First-principles data

Ni4PtAl5 (P4/mmm); optB88-vdW (remark: doubtful: it includes the strain energy of another functional's geometry); formation enthalpy -0.7 eV atom⁻¹
Al₈As₃N₅ (I4̄m2); DFT (PBEsol); formation enthalpy -0.7 eV atom⁻¹
TiTaWAg (P4mm); optB88-vdW; formation enthalpy 0.1 eV atom⁻¹
Li₄BaSb₂ (R3̄m); DFT (PBEsol); formation enthalpy -0.8 eV atom⁻¹
Au₂TiSe₃ (Imm2); DFT (PBEsol); formation enthalpy -0.4 eV atom⁻¹
GaAlO₃ (Pmn2₁); DFT (PBEsol); formation enthalpy -2.4 eV atom⁻¹
Hf₃S (R3̄c); DFT-LDA (remark: doubtful: it includes the strain energy of another functional's geometry); formation enthalpy -0.7 eV atom⁻¹
LaPd₄Zn₂ (I4/mmm); HSE06 hybrid DFT (remark: doubtful: it includes the strain energy of another functional's geometry); formation enthalpy -0.8 eV atom⁻¹
YLu₃Sb₂Te₂ (Cm); r²SCAN+D3(BJ)-ATM; formation enthalpy -1.4 eV atom⁻¹
MoAuAl (I4mm); PET-OMAD-S (machine-learned potential); formation enthalpy -0.1 eV atom⁻¹
Cu3Au-type MnNi₃; DFT (PBEsol); formation enthalpy -0.1 eV atom⁻¹
HfRhPt (P63/mmc); OFR2; formation enthalpy -1.0 eV atom⁻¹
In4Sb3Se (I-42m); HSE06 hybrid DFT; formation enthalpy -0.2 eV atom⁻¹
NaMgAu₂In₂ (P3̄m1); DFT (PBEsol); formation enthalpy -0.3 eV atom⁻¹
AgCuInGaTe4 (I-4); PET-OMAD-S (machine-learned potential); formation enthalpy -0.2 eV atom⁻¹
Pb2CdSnTe4 (R-3m); PET-OMat-S (machine-learned potential); formation enthalpy -0.4 eV atom⁻¹
WAlS₄ (Cmmm); MACE-MPA-0 (machine-learned potential); formation enthalpy -0.6 eV atom⁻¹
RbTlPb2Cl6 (R3); DFT (PBEsol); formation enthalpy -1.3 eV atom⁻¹
BaZnGa₂Al (I4̄m2); BEEF-vdW; formation enthalpy -0.4 eV atom⁻¹
CaAuAs (P63mc); PET-OMAD-S (machine-learned potential); formation enthalpy -0.9 eV atom⁻¹
Zr₂RhAu (P4/mmm); DFT (PBEsol); formation enthalpy -0.6 eV atom⁻¹
Tc₂As₃P₅ (P1); r2SCAN meta-GGA; formation enthalpy -0.3 eV atom⁻¹
LaYOs₄ (F4̄3m); HSE06 hybrid DFT (remark: doubtful: it includes the strain energy of another functional's geometry); formation enthalpy -0.1 eV atom⁻¹
Sr₈PtAu (C2/m); DFT-LDA (remark: doubtful: it includes the strain energy of another functional's geometry); formation enthalpy -0.3 eV atom⁻¹